Simulation summary

Crystal	Symmetry	Method	Remark	Result
tetragonal O₄VW	No. 113	MACE-MPA-0 (machine-learned potential)	doubtful: it relaxed to a cell whose proportions differ from the given one's by over 8%	shear modulus (Hill average) 74.52 GPa; Young's modulus (Hill average) 196.9 GPa; elastic constant C11 233.9 GPa; elastic constant C12 164.2 GPa; elastic constant C13 137.0 GPa; elastic constant C33 310.7 GPa
tetragonal AlFe₂Ti₃	No. 123	PET-OMat-S (machine-learned potential)	-	shear modulus (Hill average) 47.87 GPa; Young's modulus (Hill average) 128.8 GPa; elastic constant C11 221.9 GPa; elastic constant C12 71.22 GPa; elastic constant C13 128.4 GPa; elastic constant C33 150.8 GPa
WPt5Zn4	P4/mmm	PET-OMat-S (machine-learned potential)	-	shear modulus (Hill average) 69.49 GPa; Young's modulus (Hill average) 185.2 GPa; elastic constant C11 307.6 GPa; elastic constant C12 104.8 GPa; elastic constant C13 152.2 GPa; elastic constant C33 226.9 GPa
monoclinic HgNaSe	No. 12	PET-OMat-S (machine-learned potential)	-	shear modulus (Hill average) 3.83 GPa; Young's modulus (Hill average) 10.21 GPa; Poisson's ratio (Hill average) 0.332; longitudinal speed of sound in a polycrystal 1.685 km/s; transverse speed of sound in a polycrystal 0.846 km/s; elastic Debye temperature 89.67 K
orthorhombic As₂Ni₂Yb	No. 69	r2SCAN meta-GGA	-	shear modulus (Hill average) 47.39 GPa; Young's modulus (Hill average) 124.0 GPa; Poisson's ratio (Hill average) 0.308; longitudinal speed of sound in a polycrystal 4.308 km/s; transverse speed of sound in a polycrystal 2.269 km/s; elastic Debye temperature 300.5 K
orthorhombic Al₃Fe₃Mn₂	No. 71	MACE-MPA-0 (machine-learned potential)	-	shear modulus (Hill average) 91.92 GPa; Young's modulus (Hill average) 227.0 GPa; Poisson's ratio (Hill average) 0.235; longitudinal speed of sound in a polycrystal 6.444 km/s; transverse speed of sound in a polycrystal 3.795 km/s; elastic Debye temperature 552.2 K
rhombohedral Al₆CuLa₂Si₄	No. 166	PET-OMAD-S (machine-learned potential)	-	shear modulus (Hill average) 39.17 GPa; Young's modulus (Hill average) 100.3 GPa; elastic constant C11 127.3 GPa; elastic constant C12 45.06 GPa; elastic constant C13 53.41 GPa; elastic constant C33 125.8 GPa
In2GaP2Sb	I-4m2	DFT (PBEsol)	-	shear modulus (Hill average) 28.21 GPa; Young's modulus (Hill average) 73.20 GPa; elastic constant C11 103.8 GPa; elastic constant C12 30.75 GPa; elastic constant C13 46.75 GPa; elastic constant C33 85.47 GPa
orthorhombic BaO₃Zn₂	No. 71	MACE-MPA-0 (machine-learned potential)	-	shear modulus (Hill average) 48.91 GPa; Young's modulus (Hill average) 127.1 GPa; Poisson's ratio (Hill average) 0.299
orthorhombic CoMoNi₂Si₅	No. 44	SevenNet-0 (machine-learned potential)	-	shear modulus (Hill average) 37.64 GPa; Young's modulus (Hill average) 105.1 GPa; Poisson's ratio (Hill average) 0.397; longitudinal speed of sound in a polycrystal 6.226 km/s; transverse speed of sound in a polycrystal 2.575 km/s; elastic Debye temperature 365.1 K
orthorhombic Al₃As₄In₃P₂	No. 21	DFT (PBEsol)	-	shear modulus (Hill average) 34.40 GPa; Young's modulus (Hill average) 88.26 GPa; Poisson's ratio (Hill average) 0.283; Vickers hardness (empirical estimate) 5.194 GPa
cubic BiSb₃Y₄	No. 221	PET-OMat-S (machine-learned potential)	-	shear modulus (Hill average) 30.02 GPa; Young's modulus (Hill average) 76.34 GPa; elastic constant C11 132.1 GPa; elastic constant C12 17.39 GPa; elastic constant C44 18.86 GPa; Poisson's ratio (Hill average) 0.271
orthorhombic AsBa₂BiCd	No. 36	PET-MAD-S 1.6+D3(BJ) (machine-learned potential)	-	shear modulus (Hill average) 20.53 GPa; Young's modulus (Hill average) 51.35 GPa; Poisson's ratio (Hill average) 0.251; longitudinal speed of sound in a polycrystal 3.133 km/s; transverse speed of sound in a polycrystal 1.806 km/s; elastic Debye temperature 181.8 K
rhombohedral AsBa₃Ca₃P₅	No. 146	DFT (PBEsol)	-	shear modulus (Hill average) 26.91 GPa; Young's modulus (Hill average) 67.76 GPa; highest zone-centre vibration of the computed cell 390.1 cm⁻¹; energy of mixing from BaCaAs2 and BaCaP2 in the P-6m2 structure 3.537 meV/atom; Poisson's ratio (Hill average) 0.259; longitudinal speed of sound in a polycrystal 4.718 km/s
orthorhombic Mo₁₀Ta₂TiW₃	No. 47	MACE-MPA-0 (machine-learned potential)	-	shear modulus (Hill average) 113.5 GPa; Young's modulus (Hill average) 302.5 GPa; highest zone-centre vibration of the computed cell 271.7 cm⁻¹; energy of mixing from TaW2Mo5 and TaTi2Mo5 in the P42/mmc structure -26.15 meV/atom; Poisson's ratio (Hill average) 0.333; longitudinal speed of sound in a polycrystal 6.052 km/s
tetragonal Mg₂Pd₃Pt₉Sc₂	No. 139	MACE-MPA-0 (machine-learned potential)	-	shear modulus (Hill average) 67.58 GPa; Young's modulus (Hill average) 177.9 GPa; highest zone-centre vibration of the computed cell 250.5 cm⁻¹; energy of mixing from MgScPd6 and MgScPt6 in the P4/mmm structure -8.382 meV/atom; Poisson's ratio (Hill average) 0.316; longitudinal speed of sound in a polycrystal 4.177 km/s